Calculated properties

Crystal; Space group; Functional; Remark; Result
MgRh₅; R32; HSE; -; formation energy from the elements -0.15 eV per atom
Na₂Ti₂O₅; C2/m; r2SCAN+D3(BJ)-ATM; -; "average electronic part of the relative permittivity 3.442; long-wavelength refractive index n_∞ averaged over polarisation directions 1.855"
AgHg₂InTe₃Se; Cm; DFT-LDA; doubtful: it includes the strain energy of another functional's geometry; formation energy from the elements -0.19 eV per atom
LaNiSn; P4/nmm; HSE; -; average DOS within approximately ±0.2 eV of the Fermi level 0.473 states/eV per atom